Zn$_{3}$MgHg$_{2}$S$_{4}$Se$_{2}$ in Pm was studied in MACE-MPA-0+D3(BJ) (machine-learned potential), where its shear modulus (Hill average) equals 17.61 GPa, its Young's modulus (Hill average) equals 48.07 GPa, its highest zone-centre vibration of the computed cell equals 341.4 cm⁻¹, its energy of mixing from HgZn2S2Se and HgMg2S2Se in the R3m structure equals 4.767 meV/atom, its Poisson's ratio (Hill average) equals 0.365 and its longitudinal speed of sound in a polycrystal equals 3.890 km/s.

GaAl3P3Sb in Amm2 was studied in GFN1-xTB (tight binding), where its shear modulus (Hill average) equals 32.23 GPa, its Young's modulus (Hill average) equals 83.98 GPa, its highest zone-centre vibration of the computed cell equals 410.6 cm⁻¹, its Poisson's ratio (Hill average) equals 0.303, its Vickers hardness (empirical estimate) equals 4.867 GPa and its longitudinal speed of sound in a polycrystal equals 5.804 km/s.

Pt$_{2}$NbGe$_{3}$ in Pm was studied in PET-OMat-S (machine-learned potential), where its shear modulus (Hill average) equals 42.53 GPa, its Young's modulus (Hill average) equals 113.3 GPa, its Poisson's ratio (Hill average) equals 0.332, its longitudinal speed of sound in a polycrystal equals 3.897 km/s, its transverse speed of sound in a polycrystal equals 1.955 km/s and its elastic Debye temperature equals 251.8 K.

Within PET-MAD-S 1.6 (machine-learned potential), InAl$_{3}$P$_{2}$Bi$_{2}$ in Cmm2 is found to have a shear modulus (Hill average) of 27.11 GPa, a Young's modulus (Hill average) of 70.05 GPa, a Poisson's ratio (Hill average) of 0.292, a longitudinal speed of sound in a polycrystal of 4.226 km/s, a transverse speed of sound in a polycrystal of 2.290 km/s and an elastic Debye temperature of 253.2 K.